DFT results

Co7Fe5 (space group P3m1, No. 156), Ir on the Co site (site 7 of 7), 4.76% Ir doping | r2SCAN | N(E) within ~0.4 eV of EF: 0.966 states/eV per atom | degree of spin polarisation around EF: -65.19 %
ordered Hf0.2Ti0.8N (space group I4/mmm, No. 139), Ta on the Hf site, 1 in every 5 substituted | r2SCAN | a-axis length: 3.043 Å | length of lattice vector c: 21.48 Å | average nearest-neighbor distance at the 6-coordinate dopant site: 2.156 Å | ΔV_atom/V_atom: -0.532 %
MgPtPdGe (space group F-43m) | r2SCAN | a-axis length: 6.249 Å
HfNbZr3 (space group P-1, No. 2) | SevenNet-l3i5 (machine-learned potential) (remark: without LO-TO splitting) | highest-frequency Γ mode without LO–TO splitting: 168 cm^-1
Lu5OSn3 (space group Fmmm, No. 69), N on the O site, 1 in every 4 substituted | r2SCAN | a-axis length: 11.28 Å | lattice parameter b: 11.29 Å | length of lattice vector c: 13.53 Å | average nearest-neighbor distance at the 4-coordinate dopant site: 2.142 Å | ΔV_atom/V_atom: 0.369 %
PtY5Zn4 (110) (space group P4/mmm, No. 123), 10.0 Å thick | BEEF-vdW (remark: doubtful: it includes the strain energy of another functional's geometry) | surface energy per unit area: 1.11 J/m^2
MgGaAlO4 (space group C2/m), neutral Al vacancy, 42-atom cell | r2SCAN | total magnetization of the cell: 3 μ_B | maximum spin magnetic moment on a single atom: 0.686 μ_B
B2NiTi2 (space group P4/mbm, No. 127), Co on the Ni site, 1 in every 8 substituted | AM05 | N(E) within ~0.4 eV of EF: 0.613 states/eV per atom
ordered HfS1.2Se0.8 (space group C2/m, No. 12), 2D form, 2 layers thick | optB88-vdW | ionisation energy: 6.26 eV
S2SeTeW2 (space group P3m1, No. 156), neutral missing S atom (site 1 of 4), 36-atom cell, chemical potentials of the pure elements | r2SCAN (remark: doubtful: it includes the strain energy of another functional's geometry) | formation energy: 3.69 eV
Al4Ge2RhY2 (100) (space group I4/mmm, No. 139), 6.2 Å thick | PBEsol | surface energy per unit area: 1.46 J/m^2
Ga3In5Se6Te2 (space group P1, No. 1), Cd on the In site (site 1 of 5), 1 in every 10 substituted | PET-OMAD-S+D3(BJ) (machine-learned potential) | energy of substitution: 0.42 eV
YCo2Si2 (space group I4/mmm) | HSE06 | calculated VBM–CBM gap: 0.00 eV
HfRhAs (space group Pnma) | AM05 | N(E) within ~0.4 eV of EF: 0.265 states/eV per atom
Cl6In2RbY (space group R3, No. 146), Br on the Cl site (site 2 of 2), 1 in every 24 substituted | DD-RSH-CAM | calculated largest spacing between adjacent energy levels near the Fermi level: 5.447 eV | calculated energy gap between occupied and unoccupied states: 5.447 eV
TeTi2 (space group I4/mmm, No. 139) | mBEEF (remark: doubtful: it includes the strain energy of another functional's geometry) | E_f: -0.47 eV per atom
Fe3Ge (space group Fm-3m, No. 225), Zn on the Ge site, 1 in every 8 substituted | PBEsol+DMFT | largest local d moment surviving at long times in the paramagnet: 2.324 μ_B | largest instantaneous d-electron local moment: 2.592 μ_B
RuTiV2 (110) (space group F-43m, No. 216), 8.5 Å thick | PBEsol | vacuum work function: 4.56 eV
Ag3CaIn (100) (space group I4mm, No. 107), 6.2 Å thick | r2SCAN | surface energy per unit area: 0.83 J/m^2
Co7IrNi2 (100) (space group C2/m, No. 12), 12.5 Å thick | HSE06 | magnetic moment: 1.61 μB per atom
Au6GeSr (11-20) (space group R-3m, No. 166), 10.3 Å thick | MS1 | vacuum work function: 4.73 eV
zinc(II) oxide (ZnO) (space group Pnma, No. 62), (100) face, 19.8 Å thick | r2SCAN+D3(BJ)-ATM | calculated VBM–CBM gap: 1.32 eV [observed: bulk ZnO (phase not stated): band gap = 3.37 eV (bulk literature value)]
Gd5Se2O10Br3 (space group C2/m), Nb substituting for Se, 1 in 4 | r2SCAN | total magnetization of the cell: 71 μ_B | maximum spin magnetic moment on a single atom: 6.933 μ_B
Bi4GeSnTe8 (space group P2/m, No. 10), 2D form, 2 layers thick | HSEsol | calculated VBM–CBM gap: 0.93 eV